DFT results

orthorhombic Rb$_2$Li$_3$AlSe$_4$ in C222; HSEsol; magnetic moment per atom: 0.00 μ_B/atom
CoFeTeO6 in P42nm; r2SCAN+U; magnetic moment per atom: 0.11 μ_B/atom